Simulation summary

compound	symmetry	system	theory	remark	log₁₀ solubility of Br (Br/host atomic ratio) at 100 °C	log₁₀ solubility of Br (Br/host atomic ratio) at 400 °C	log₁₀ solubility of Br (Br/host atomic ratio) at 800 °C
Ru	P63/mmc	bromine interstitial (Br_i), under 1 bar of Br2, if no compound forms	RPBE on rescaled r2SCAN geometries	not checked against measurements; the small cell strains the interstitial, raising its energy	-131.5	-75.2	-49.1
Mo	Im-3m	bromine interstitial (Br_i), under 1 bar of Br2, if no compound forms	PBEsol on rescaled r2SCAN geometries	not checked against measurements; the small cell strains the interstitial, raising its energy	-113.1	-64.5	-41.9
CuAl2	I4/mcm	bromine interstitial (Br_i), under 1 bar each of HBr and H2, if no compound forms	r2SCAN+rVV10 on rescaled r2SCAN geometries	not checked against measurements; the small cell strains the interstitial, raising its energy	-45.9	-27.9	-19.5
W	Im-3m	Br–vacancy complex, vacancies in equilibrium, under 1 bar of Br2, if no compound forms	PBEsol on rescaled r2SCAN geometries	not checked against measurements	-58.2	-33.9	-22.5